c-[C(C(CH$_2$)$_2$)CH(O)CHC(CH)CHCH]* → c-[C(C(CH$_2$)$_2$)CH(O)CHC(C)CHCH]* + H* on Ru(0001); r2SCAN+rVV10//rev-vdW-DF2 (remark: not checked against measurements); ΔE$_{rxn}$ (species adsorbed separately): -0.30 eV